Simulation summary

Calculations on the step edge parallel to [1-11] between (110) terraces of nickel monoaluminide (space group Pm-3m) (Ni atom coordinated by 8 atoms within 2.98 Å, non-reconstructed (3 2 -1) vicinal with single-height steps separating terraces of width 5.8 Å) with PBEsol yield an outward displacement from the bulk site (normal to the vicinal surface) of -0.22 Å, a mean change in its bond lengths from the bulk of -3.6 % and a centre of its occupied d states (relative to the Fermi level) of -1.80 eV.

Calculations on the step along [011] on the Al-terminated (100) surface of ruthenium monoaluminide (space group Pm-3m) (unreconstructed, one layer high, from the vicinal (6 -1 1) surface with terraces 12.6 Å wide, second lowest-energy edge termination in PBEsol at midway chemical potentials, whose least coordinated atom is Al with 4 neighbours, with 1 more Al atom per period than the crystal and its terraces would have, for the Ru atom with 11 neighbours within 3.09 Å) with PBEsol yield an outward displacement from the bulk site (normal to the vicinal surface) of 0.04 Å, a mean change in its bond lengths from the bulk of -1.4 % and a centre of its occupied d states (relative to the Fermi level) of -2.66 eV.